First-principles data

At the DFT (PBEsol) level, CaMgZn2Se4 [Imm2, no. 44] shows a relative energy E_rel (reference: Amm2 ordering) of 4.610 meV/atom. According to optB88-vdW, Ta2V2CrRh [Cm, no. 8] (remark: doubtful: it includes the strain energy of another functional's geometry) has a relative energy E_rel (reference: Amm2 ordering) of 12.56 meV/atom. At the SevenNet-0 (machine-learned potential) level, Y2FeCoGe4 [C2, no. 5] (atomic ordering with C2 symmetry) (remark: doubtful: the cells may differ in a second way, such as a distortion that only some of them made, so their differences needn't come from the stated change) shows a relative energy E_rel (reference: Amm2 ordering) of 2.583 meV/atom. At the HSE12s level, La3Rh2ZnGa2 [Cm] (remark: doubtful: it includes the strain energy of another functional's geometry) shows a relative energy E_rel (reference: Amm2 ordering) of 0.062 meV/atom. According to hybrid DFT (HSE06), RhNiCu2Al4 [Imm2, no. 44] (remark: doubtful: it includes the strain energy of another functional's geometry) has a relative energy E_rel (reference: Amm2 ordering) of 7.055 meV/atom. At the hybrid DFT (HSE06) level, TaWRh4Ni2 [C2, no. 5] (remark: doubtful: it includes the strain energy of another functional's geometry) shows a relative energy E_rel (reference: Amm2 ordering) of 1.613 meV/atom. At the GAM level, ordered Cd0.25Hg0.75S0.5Te0.25Se0.25 [Imm2, no. 44] (Imm2-type order, 50% pairs of dissimilar atoms) (remark: doubtful: it includes the strain energy of another functional's geometry) shows a relative energy E_rel (reference: Amm2 ordering) of -5.863 meV/atom. At the OFR2 level, In3GaP2As2 [C2] (remark: doubtful: it includes the strain energy of another functional's geometry) shows a relative energy E_rel (reference: Amm2 ordering) of 0.331 meV/atom. According to SevenNet-0 (machine-learned potential), TaV3Ir2Co4 [Pmn21] (remark: doubtful: the cells may differ in a second way, such as a distortion that only some of them made, so their differences needn't come from the stated change) has a relative energy E_rel (reference: Amm2 ordering) of -64.26 meV/atom. According to DFT (r2SCAN), Fe5PtPdNi [Imma, no. 74] (remark: doubtful: it includes the strain energy of another functional's geometry) has a relative energy E_rel (reference: Amm2 ordering) of -0.806 meV/atom. According to HSE12+SOC, ordered Ti2IrSi1.5Ge0.5 [Imma, no. 74] (remark: doubtful: it includes the strain energy of another functional's geometry) has a relative energy E_rel (reference: Amm2 ordering) of 3.637 meV/atom. At the MACE-MPA-0 (machine-learned potential) level, WMoRu5Ir [C2, no. 5] shows a relative energy E_rel (reference: Amm2 ordering) of 1.778 meV/atom. At the DFT (PBEsol) level, CdPb3SSe3 [Immm, no. 71] (Imm2-type order, 42% pairs of dissimilar atoms) shows a relative energy E_rel (reference: Amm2 ordering) of -0.003 meV/atom. At the DFT (r2SCAN) level, KTlInF7 [Imma, no. 74] (Imm2-type order, 0% pairs of dissimilar atoms) shows a relative energy E_rel (reference: Amm2 ordering) of -1.947 meV/atom. At the hybrid DFT (HSE06) level, Sn2GeSi5 [Ima2] shows a relative energy E_rel (reference: Amm2 ordering) of 7.941 meV/atom. According to rigid-ion Morse (force field), ordered Ba0.5Sr0.5ZrO3 [P4/mmm, no. 123] (remark: doubtful) has a relative energy E_rel (reference: Amm2 ordering) of 0.308 meV/atom. According to DFT (r2SCAN), ordered Ga0.25Al0.75P0.5As0.5 [Cmm2, no. 35] has a relative energy E_rel (reference: Amm2 ordering) of 0.358 meV/atom. According to r2SCAN+D3(BJ), ordered ZrI0.5Cl0.5Br2 [Cm, no. 8] (Cm-type order, 33% pairs of dissimilar atoms) has a relative energy E_rel (reference: Amm2 ordering) of 2.523 meV/atom. At the hybrid DFT (HSE06) level, NaLi2Ba3SbBi2 [Imm2, no. 44] (remark: doubtful: it includes the strain energy of another functional's geometry) shows a relative energy E_rel (reference: Amm2 ordering) of -0.156 meV/atom. At the DFT (LDA) level, Mg2ZnAl [P21/m] (P21/m order with 0% unlike pairs) (remark: doubtful: it includes the strain energy of another functional's geometry) shows a relative energy E_rel (reference: Amm2 ordering) of 6.326 meV/atom. At the DFT (LDA) level, B2PN [P-6m2, no. 187] (Pmm2-type order, 0% pairs of dissimilar atoms) (remark: doubtful: it includes the strain energy of another functional's geometry) shows a relative energy E_rel (reference: Amm2 ordering) of 420.9 meV/atom. At the HISS level, Sc2ZrNiCu2Ga3 [Cm, no. 8] (remark: doubtful: it includes the strain energy of another functional's geometry) shows a relative energy E_rel (reference: Amm2 ordering) of -2.128 meV/atom. At the HISS level, ordered Ta1.5Nb0.5Ru [P-1, no. 2] (remark: doubtful: it includes the strain energy of another functional's geometry) shows a relative energy E_rel (reference: Amm2 ordering) of 6.533 meV/atom. According to optB88-vdW, RuPd3Ir2Si3 [Cm, no. 8] (remark: doubtful: it includes the strain energy of another functional's geometry) has a relative energy E_rel (reference: Amm2 ordering) of 1.468 meV/atom. According to hybrid DFT (HSE06), Yb3Ag2HgGe3 [Imm2, no. 44] (remark: doubtful: it includes the strain energy of another functional's geometry) has a relative energy E_rel (reference: Amm2 ordering) of 0.547 meV/atom. According to Stillinger-Weber (force field), ordered Cd0.5Hg0.25Zn0.25Se [Pm, no. 6] has a relative energy E_rel (reference: Amm2 ordering) of -0.919 meV/atom. According to RPA@r2SCAN, HfSi3C4 [Amm2, no. 38] (atomic ordering with Pm symmetry) has a relative energy E_rel (reference: Amm2 ordering) of -0.011 meV/atom. At the DFT (LDA) level, Cd2Hg2SeTe3 [Cm] (remark: doubtful: it includes the strain energy of another functional's geometry) shows a relative energy E_rel (reference: Amm2 ordering) of -0.536 meV/atom. At the hybrid DFT (HSE06) level, ordered Ga0.5Al0.5BAs2 [Ima2, no. 46] shows a relative energy E_rel (reference: Amm2 ordering) of 18.48 meV/atom. At the rMS-RPBEl level, PbHg3Te4 [Cm, no. 8] (remark: doubtful: it includes the strain energy of another functional's geometry) shows a relative energy E_rel (reference: Amm2 ordering) of 0.134 meV/atom. At the SCAN level, RbScGaF7 [Immm, no. 71] (remark: doubtful: it includes the strain energy of another functional's geometry) shows a relative energy E_rel (reference: Amm2 ordering) of -13.28 meV/atom. At the GFN1-xTB (tight binding) level, InGa2BP4 [Imm2, no. 44] shows a relative energy E_rel (reference: Amm2 ordering) of -19.52 meV/atom.